Simulation summary

[r²SCAN] Mg2ZrO4 (space group P-4m2): ΔE_f = -3.24 eV/atom
[r2SCAN+rVV10] hexagonal O6Pb2Ti (space group P63/mmc, hexagonal): ΔE_f = -1.54 eV/atom